With r2SCAN meta-GGA, we obtain for rhodium fluoride (Rh₃F₄) in P-1 a ΔEf of -1.30 eV atom⁻¹.